Calculated properties

According to HSE06 hybrid DFT, beryllium manganese oxide (BeMn2O3) [Imm2, No. 44] (fixed BeZn2O3 cell) has a theoretical bandgap energy of 1.62 eV.
According to HISS, C3NbSiTa [P3m1, No. 156] has a lowest Γ-point phonon frequency excluding acoustic modes (imaginary reported as negative) of 86.19 cm-1.
At the GFN1-xTB (tight binding) level, As2Ga3P [I-4m2, No. 119] (+1.2% isotropic strain within the (001) plane) shows a strain-induced change in total energy of 1.853 meV per atom and a half-trace of the in-plane stress tensor (compression negative) of 1.041 GPa.
According to HSE06+D3(BJ), BrILu2S2 [Pmm2, No. 25] has a theoretical bandgap energy of 3.39 eV.